Simulation summary

When a polar Pca2_1 Hf₀.₅Zr₀.₅O₂(001) slab between the Ti faces of two TiN(111) electrodes shorted together (8 cation planes thick, ordered alloy, rock-salt TiN strained to fit the film, abrupt single-domain model, polarization counted from cubic fluorite, with 1/2 N added for each outermost cation at its top interface) is calculated with LDA on r²SCAN+rVV10 geometries (remark: not checked against measurements), the up-polarity energy with respect to down polarity is 0.00 J/m².
When tetragonal (P4mm) BaTiO₃(001) sandwiched between SrO-terminated SrRuO₃(001) electrodes under short-circuit conditions (17 cation planes thick, ending in TiO2, cubic perovskite SrRuO3 strained to fit the film, abrupt single-domain model, with Zr in place of all the outermost cations at its top interface) is calculated with PBEsol with a finer k-mesh on r²SCAN+rVV10 geometries (remark: not checked against measurements), the up-polarity energy with respect to down polarity is 0.01 J/m².